DFT results

According to r2SCAN, O interstitial near the amorphous Al2O3/amorphous SiO2 interface (z = 2.0 Å into a-Al2O3 (z = 0 at interface 1), nearest bonded atoms 3 Al at q = +2 and 4 Al at q = -2) (remark: one site in one model; shallow levels aren't counted; includes a wider rearrangement of the stack; the defect moves or rebonds away from this site) has a stable charge state at the VBM of amorphous Al2O3 of 1 e and a stable charge state at the CBM of amorphous Al2O3 of -2 e.